First-principles data

The reaction O-H* + Hf(NMe2)4 → O-Hf(NMe2)3* + HNMe2 (Hf(NMe2)4 = tetrakis(dimethylamido)hafnium) at a full inhibitor layer of HCOOH (bound by HCOOH + OH* → CHO2* + H2O; 6.7 per nm²), less one molecule per cell, on amorphous HfO2 surface with an OH density of 6.7 nm⁻² (A = 1.19 nm² per cell) was studied in r2SCAN+rVV10 (remark: an unconfirmed saddle; one patch of a glass that a learned potential made; other bonds change too; the inhibitors move aside, over an unknown barrier), where its reacting H-N distance at the transition state equals 1.47 Å, its reacting Hf-O distance at the transition state equals 3.48 Å, its reacting O-H distance at the transition state equals 1.13 Å and its reacting Hf-N distance at the transition state equals 2.12 Å.
The reaction Ru(acac)2(CO)2 → C12H13O6Ru* + H* (by C-H scission, with the H going to the surface's N; Ru(acac)2(CO)2 = bis(acetylacetonato)dicarbonylruthenium) at a full inhibitor layer of bis(dimethylamino)dimethylsilane (bound by SiMe2(NMe2)2 → SiC4H12N* + C2H6N*; 1.1 per nm²), less one molecule per cell, on bare (100) face of TiN (A = 1.78 nm² per cell) was studied in r2SCAN+rVV10, where its reacting H-N distance at the transition state equals 1.26 Å, its reacting C-H distance at the transition state equals 1.51 Å and its reacting C-Ti distance at the transition state equals 3.82 Å.
The reaction O-H* + SiH(NMe2)3 → O-SiH(NMe2)2* + HNMe2 (SiH(NMe2)3 = tris(dimethylamino)silane) at a full inhibitor layer of (dimethylamino)trimethylsilane (bound by SiMe3(NMe2) + H* → SiC3H9* + C2H7N; 0.7 per nm²) on methyl-functionalized amorphous SiO2 (model of SiOCH) with 2.8 Si-CH3/nm² and 1.4 OH/nm² (A = 1.45 nm² per cell) was studied in r2SCAN+rVV10 (remark: one patch of a glass that a learned potential made; the slab may have a lower form), where its reacting H-N distance at the transition state equals 1.02 Å, its reacting Si-O distance at the transition state equals 2.26 Å, its reacting O-H distance at the transition state equals 1.94 Å and its reacting Si-N distance at the transition state equals 1.92 Å.